β-Si3N4 (P63/m), relaxed from P63
functional: PBE+D3(BJ)
relative total energy (P63/m phase taken as zero): -0.01 meV per atom

Ge3N4 (I-43d)
functional: PBEsol
relative total energy (P63/m phase taken as zero): 48.93 meV per atom